DFT results

| Formula | Symmetry | System | Method | Remark | Result |
|---|---|---|---|---|---|
| CuBSeS | I2_12_12_1 | 1:1 superlattice | rSCAN | - | computed electronic band gap 1.85 eV |
| SrZnIn2Pb | I4mm | - | GAM | doubtful: it includes the strain energy of another functional's geometry | heat of formation 0.12 eV per atom |
| W2Rh4CuNi | P4/nmm | 2:2 superlattice | DFT (r2SCAN) | - | V/N 13.6 Å³ per atom |
| HfNbCSe | P-6m2 | - | WC | - | computed electronic band gap 0.00 eV |